{"compound": "AlB5P6", "space_group": "Amm2, no. 38", "system": "under 1 GPa pressure", "method": "GFN1-xTB (tight binding)", "calculated band gap [eV]": 0.00}